## diamond cubic Si in Fd-3m, interstitial Si, charge +1, spin 1/2, about C3v symmetry, nucleus: Si with 4 Si at 2.35 to 2.36 Å, 5.68 Å from the atom with the most spin, mean of 3 alike
PBEsol on HSE06 geometries results
remark: this charge is never the stable one
Voronoi spin population of the atom: 0.004 electrons

## 3C-SiC in F-43m, vacancy of Si, 3C polytype, charge -1, spin 3/2, about Td symmetry, nucleus: Si with 4 C at 1.89 Å, 3.46 Å from the atom with the most spin, mean of 12 alike
HSE06 results
Voronoi spin population of the atom: -0.001 electrons